According to r²SCAN, trigonal ordered Cd₀.₇₅Zn₀.₂₅S₀.₇₅Te₀.₂₅ in P3m1 (-1.5% (0001) biaxial strain) has a min. optical phonon freq. at Γ (imag. as negative) of 22.58 cm^-1.